Simulation summary

Q: What does B3LYP-D4/C-PCM with no outer waters give for aqueous-phase [Ce(H3SiO4)(OH)(H2O)6]+ (square antiprismatic, doublet, ligand bound by 1 O, protonated at O ×3; ligand, in any protonation state: silicate)?
A: The bond distance R(Ce–O) to the ligand is 2.321 Å, the bond distance between cerium and the hydroxyl oxygen is 2.366 Å, the min. Ce–water bond length is 2.638 Å and the longest Ce–O(H2O) bond is 2.694 Å.